Calculated properties

RuB2 [Pmmn], neutral C interstitial, 24-atom cell, B-rich / rev-vdW-DF2 (remark: doubtful: it includes the strain energy of another functional's geometry) / formation energy E_f: 5.32 eV
rhombohedral Al2NP [R3m, No. 160], neutral missing aluminum atom (V_Al) (3-fold site), 28-atom cell, from the pure elements / DFT-PBEsol / formation energy E_f: 2.93 eV
trigonal GaAlN2 [P3m1, No. 156], neutral aluminum-on-gallium antisite (Al_Ga), 36-atom cell, from the pure elements / PBE+D3(BJ) (remark: doubtful: it includes the strain energy of another functional's geometry) / formation energy E_f: -2.02 eV
elemental silicon, neutral vacancy (V_Si), 54-atom cell, from the pure elements / SevenNet-l3i5 (machine-learned potential) / formation energy E_f: 2.24 eV [expt.: Si (Fd-3m): vacancy formation energy = 3.6 eV (EPR)]
hexagonal TaMoSe4 [P-6m2, No. 187], neutral selenium-on-molybdenum antisite (Se_Mo), 24-atom cell, from the pure elements / DFT (LDA) (remark: doubtful: it includes the strain energy of another functional's geometry) / formation energy E_f: 4.34 eV
Hf2CN [R-3m], neutral C-on-N antisite, 28-atom cell, from the pure elements / PET-OMat-S (machine-learned potential) / formation energy E_f: 1.55 eV
K3P [P63/mmc], neutral P vacancy, 24-atom cell, K-rich / DFT (LDA) / formation energy E_f: 1.15 eV
Hf8C5 [R-3m], neutral Hf vacancy (4-fold site), 26-atom cell, C-rich / DFT-r2SCAN (remark: doubtful: it includes the strain energy of another functional's geometry) / formation energy E_f: 4.75 eV
willemite-II trisilicon tetranitride, neutral missing nitrogen atom (V_N), 28-atom cell, N-rich / r2SCAN+D4 (remark: doubtful: it includes the strain energy of another functional's geometry) / formation energy E_f: 6.15 eV
trigonal Ta2NbN3 [P3, No. 143], neutral missing niobium atom (V_Nb) (3-fold site), 36-atom cell, from the pure elements / SevenNet-0 (machine-learned potential) / formation energy E_f: 1.96 eV
In3As2Sb [P1], neutral In vacancy (site 5 of 6), 24-atom cell, from the pure elements / SevenNet-0+D3(BJ) (machine-learned potential) / formation energy E_f: 2.00 eV
trigonal Sn2Si4C3Ge3 [P3m1, No. 156], neutral missing carbon atom (V_C) (site 2 of 3), 36-atom cell, from the pure elements / PET-OMat-S (machine-learned potential) / formation energy E_f: 0.24 eV
theta-aluminum(III) oxide, neutral missing aluminum atom (V_Al) (6-fold site), 30-atom cell, O-rich / DFT-PBE (remark: doubtful: it includes the strain energy of another functional's geometry) / formation energy E_f: 4.74 eV
rhombohedral Ge2Si3 [R3m, No. 160], neutral missing silicon atom (V_Si) (site 6 of 6), 40-atom cell, Ge-rich / DFT-PBE / formation energy E_f: 2.29 eV
zinc-blende SiGe, neutral germanium interstitial (Ge_i), 32-atom cell, Ge-rich / AM05 / formation energy E_f: 3.01 eV
orthorhombic lead zirconate titanate 50/50 [Pmm2, No. 25], neutral titanium-on-lead antisite (Ti_Pb), 30-atom cell, from the pure elements / DFT-PBEsol / formation energy E_f: -1.21 eV